Calculated properties

Mg2Ag2Ga2Se3S3 (space group P1) | PET-OMat-S (machine-learned potential) | shear modulus (Hill average): 17.49 GPa | Young's modulus (Hill average): 47.07 GPa | highest zone-centre vibration of the computed cell: 365.9 cm⁻¹ | energy of mixing from MgAgGaSe3 and MgAgGaS3 in the Cm structure: 4.864 meV/atom | Poisson's ratio (Hill average): 0.346 | longitudinal speed of sound in a polycrystal: 4.204 km/s
rhombohedral SrZn3 (space group R-3m, #166) | PET-OMat-S (machine-learned potential) | lowest optical phonon at the zone centre (negative if imaginary): 60.65 cm⁻¹